orthorhombic Ru₂La₂MgLiSi₄ (No. 21), under biaxial strain of +3% in the (001) plane
functional: DFT (r2SCAN)
volume: 19.1 Å3/atom

tetragonal Cd₂GeSiP₄ (No. 82)
functional: DFT (PBEsol)
volume: 21.6 Å3/atom

hexagonal AlPtMg₂ (No. 194)
functional: hybrid DFT (HSE06)
volume: 17.7 Å3/atom

monoclinic Ti₆ZrC₂N₅ (No. 8), uniaxial strain ∥ [010]: -3%
functional: DFT (PBEsol)
volume: 9.7 Å3/atom

orthorhombic TaGeW₂Si₂ (No. 38), at a pressure of 20 GPa
functional: hybrid DFT (HSE06)
volume: 13.8 Å3/atom

tetragonal Al₂Ag₅ (No. 139), at a pressure of 7.5 GPa
functional: optB88-vdW
volume: 15.8 Å3/atom

monoclinic Sn₂ZnCa₂ (No. 12)
functional: SevenNet-l3i5 (machine-learned potential)
volume: 26.9 Å3/atom

orthorhombic La₅P₄S (No. 71)
functional: DFT (r2SCAN)
volume: 27.5 Å3/atom